DFT results

Li3Ti3Ta5Ir8Si8 (Pmm2), (031) surface by r²SCAN (remark: may be polar) => surface energy 2.35 J/m2
(10-13)-oriented MoAuN₂ surface (P6₃/mmc, no. 194) by GGA-PBEsol => surface energy 2.06 J/m2
(10-11)-oriented Os₂Re₆HfScHo₂ surface (P3m1, no. 156) by r²SCAN => surface energy 2.64 J/m2
TiAl2 (Immm), (001) surface by r²SCAN => surface energy 1.16 J/m2
(10-12)-oriented OsRe₃Sc₂ surface (P6₃/mmc, no. 194) by r²SCAN => surface energy 2.68 J/m2
B17N15 (R3m), (11-20) surface by r²SCAN => surface energy 3.74 J/m2
(121)-oriented strontium zirconium selenide surface (Pnma, no. 62) by r²SCAN => surface energy 0.56 J/m2
CeNiZn (P-62m), (10-11) surface by r²SCAN => surface energy 1.27 J/m2
(001)-oriented PtTm₂ surface (Pnma, no. 62) by r²SCAN => surface energy 1.13 J/m2
Rb3CrSe4 (Pnma), (011) surface by r2SCAN+rVV10 => surface energy 0.30 J/m2
(112)-oriented SnCdK₂O₄ surface (I-4, no. 82) by r²SCAN => surface energy 0.68 J/m2
(110)-oriented V₂Si₂O₈(OH)₂·H₂O surface (P2₁2₁2, no. 18) by r2SCAN+U+rVV10 => surface energy 0.56 J/m2
TaNb38O40 (P4), (110) surface by r²SCAN => surface energy 1.67 J/m2
(102)-oriented Rh₂CuO₄ surface (I4₁/amd, no. 141) by r²SCAN => surface energy 1.48 J/m2
Cr3Mo2O12 (Pbcn), (100) surface by r²SCAN => surface energy 0.49 J/m2
RbGd2H2S2 (R-3m), (01-18) surface by r²SCAN => surface energy 0.55 J/m2